Calculations on the band of the symmetric N-C stretch of CH3 bonded to N (mixed with the rock of CH3 bonded to N; one mode per cell) at the reacting site after the step O-H* + SiMe3(NMe2) → O-SiMe2(NMe2)* + CH4 on amorphous SiO2 surface model (OH coverage = 4.1 nm⁻²) (supercell cross-section 1.5 nm²) with DFT (PBEsol) (remark: one small patch, and a learned potential made the glass; the product may have lower forms) yield a mean bond distance of the stretching bonds of 1.473 Å. Calculations on the band of the antisymmetric Sn-H stretch of SnH3 bonded to Ge (2 modes per cell) at the reacting site after the step SnH4(g) → SnH3* + H* (at the two atoms of one dimer (bare Ge and bare Ge)) on otherwise H-passivated Si(001)-(2×1) surface (supercell cross-section 2.4 nm²) with r2SCAN+rVV10 (remark: the product may have lower forms) yield a mean bond distance of the stretching bonds of 1.712 Å and a Cartesian force constant of the bonded pair projected onto the bond axis of 12.6 eV/Å².